Computed values

At the DFT-r2SCAN level, a freestanding 3.02-nm-thick (0001)-oriented thin film of MoP [P6̄m2, #187] (conduction along [112̄0] at 300 K, decomposed by atomic-sphere projection, ordered array of 5.5 hydrogen adatoms per nm² on the upper face of 19 atomic layers ending in molybdenum on both sides) shows a layer-resolved ballistic conductance fraction (layer 12 from the top, P plane) of 0.5 %, a layer-resolved ballistic conductance fraction (layer 13 from the top, Mo plane) of 8.1 %, a layer-resolved ballistic conductance fraction (layer 14 from the top, P plane) of 0.6 %, a layer-resolved ballistic conductance fraction (layer 15 from the top, Mo plane) of 8.8 %, a layer-resolved ballistic conductance fraction (layer 16 from the top, P plane) of 0.5 % and a layer-resolved ballistic conductance fraction (layer 17 from the top, Mo plane) of 11.9 %.
At the DFT-r2SCAN level, an In atom (bonded to 5 O; 3.11 Å from the defect) at interstitial H (charge +1; as a hydroxyl; nearest metals Ga at 2.4 Å, Ga at 2.5 Å, In at 2.7 Å, Ga at 2.9 Å and Ga at 3.0 Å) in amorphous InGaZnO_x (In/Ga/Zn molar ratio 2/3/1) (remark: not checked against measurements; a learned potential made the glass; without the cell's charged background, about 0.2 eV higher per unit of positive charge; with the core hole its sign may differ) shows an In 1s XPS binding energy shift (initial-state approximation) referenced to the mean of all In sites in the defect-free film of 0.28 eV and an initial-state In 1s core-level binding energy shift relative to the same atom in the defect-free structure of 0.05 eV.